First-principles data

| formula | symmetry | case | theory | electronic density of states near the Fermi level (within about 0.4 eV) [states/eV per atom] |
|---|---|---|---|---|
| Al12WNbTa2 | Pmmm | neutral Al-site vacancy (V(Al)) (site 2 of 6), 32-atom cell | GGA-PBE | 0.244 |